DFT results

NO on Rh(111) with 3.0 preadsorbed PF₃ per nm², in-plane cell area 1.01 nm²; rev-vdW-DF2; minimum adsorbate–surface N–Rh distance: 2.02 Å; N–O bond distance in the adsorbate: 1.21 Å